DFT results

| Crystal | Symmetry | System | Functional | Remark | Result |
|---|---|---|---|---|---|
| CuNCO | Cm | +2.4% uniaxial strain along [010] | r2SCAN+rVV10 | - | strain-induced change in total energy 0.653 meV atom⁻¹; σ (uniaxial, tension positive) 0.657 GPa |
| Al5Co4Mo | P4/mmm | -2.4% biaxial strain in the (001) plane | optPBE-vdW | doubtful | strain-induced change in total energy 4.052 meV atom⁻¹ |
| ZnBiPTe | R-3m | -1% biaxial strain in the (0001) plane | PET-OMat-S+D3(BJ) (machine-learned potential) | - | strain-induced change in total energy 1.648 meV atom⁻¹; average in-plane stress (σxx + σyy)/2 (tensile > 0) -1.062 GPa |
| L12 Cu3Pd | - | -0.75% uniaxial strain along [110] | r2SCAN | - | strain-induced change in total energy 0.389 meV atom⁻¹; σ (uniaxial, tension positive) -1.269 GPa |
| ordered Li2Si0.5Ge0.5S3 | Cm | -1.5% biaxial strain in the (001) plane | SOGGA | - | strain-induced change in total energy 2.107 meV atom⁻¹; average in-plane stress (σxx + σyy)/2 (tensile > 0) -1.076 GPa |
| WY6S12 | R-3 | -2.4% biaxial strain in the (0001) plane | MACE-MPA-0 (machine-learned potential) | - | strain-induced change in total energy 8.892 meV atom⁻¹; average in-plane stress (σxx + σyy)/2 (tensile > 0) -2.567 GPa |
| InPd2Zr2P | I-42d | +2.25% biaxial strain in the (100) plane | LDA | - | strain-induced change in total energy 10.85 meV atom⁻¹; average in-plane stress (σxx + σyy)/2 (tensile > 0) 4.248 GPa |
| VNb6 | R-3 | +1.5% biaxial strain in the (0001) plane | GFN1-xTB (tight binding) | - | strain-induced change in total energy 6.704 meV atom⁻¹; average in-plane stress (σxx + σyy)/2 (tensile > 0) 3.107 GPa |
| InCuTe2 | Pmn2_1 | -1.5% biaxial strain in the (001) plane | r2SCAN | - | strain-induced change in total energy 2.544 meV atom⁻¹; average in-plane stress (σxx + σyy)/2 (tensile > 0) -0.910 GPa |
| Ga4CuIr3La2 | P-4m2 | -2% biaxial strain in the (110) plane | HSEsol | doubtful | strain-induced change in total energy 1.318 meV atom⁻¹ |
| ordered AlP0.5As0.5 | R3m | -2.4% biaxial strain in the (10-10) plane, other dimensions held | r2SCAN | - | strain-induced change in total energy 16.99 meV atom⁻¹; average in-plane stress (σxx + σyy)/2 (tensile > 0) -5.442 GPa |
| Ba2ZnAsBi | P2_1/m | -1% biaxial strain in the (010) plane | r2SCAN | - | strain-induced change in total energy 1.424 meV atom⁻¹; average in-plane stress (σxx + σyy)/2 (tensile > 0) -0.566 GPa |